Calculated properties

crystal, symmetry, system, method, result
CsMnBr3, "Pm-3m, No. 221", -, PET-OMat-S (machine-learned potential), Voigt–Reuss–Hill shear modulus 14.16 GPa; VRH-averaged elastic modulus E 36.04 GPa; highest Gamma-point phonon wavenumber of the calculated cell 160.4 cm-1; Voigt-Reuss-Hill Poisson ratio ν_VRH 0.272; isotropic aggregate VP 3.208 km s⁻¹; transverse sound velocity vt of the polycrystalline aggregate 1.794 km s⁻¹
MgNbFeAl, "F-43m, No. 216", on the lattice of MgNbRuAl, DFT-PBEsol, Voigt–Reuss–Hill shear modulus 44.49 GPa; VRH-averaged elastic modulus E 117.8 GPa; second-order elastic constant C11 158.0 GPa; second-order elastic constant C12 87.77 GPa; second-order elastic constant C44 52.11 GPa